crystal  system  theory  remark  result
free-standing (001) slab of polar orthorhombic (Pca21) ZrO2 with 3 cation layers  polar axis c, bare  r²SCAN+rVV10  not checked against measurements; it may have no barrier to the lower form; only metastable; the k-mesh can miss a band edge  χ (bulk CBM, P⁺ surface) 1.91 eV; electron affinity χ of the negatively poled surface, referenced to the bulk conduction band minimum 4.16 eV
freestanding (-101)-oriented monoclinic HfO2 (P21/c) thin film with a thickness of 8 cation layers  with 3 HCl taken up on each face per 35 Å² cell  one-shot HSE06 on r²SCAN+rVV10 orbitals and geometries  not checked against measurements; some molecules are loosely bound and turn easily; sensitive to the arrangement of H; the k-mesh can miss a band edge  mean electron affinity χ of the two faces, referenced to the bulk conduction band minimum 3.77 eV
free-standing (011) slab of polar orthorhombic (Pca21) Hf0.5Zr0.5O2 with 12 cation layers  polar axis c, Hf and Zr in alternate planes, bare  one-shot HSE06 on r²SCAN+rVV10 orbitals and geometries  not checked against measurements; it may have no barrier to the lower form; only metastable; the k-mesh can miss a band edge  χ (bulk CBM, P⁺ surface) -0.05 eV; electron affinity χ of the negatively poled surface, referenced to the bulk conduction band minimum 2.95 eV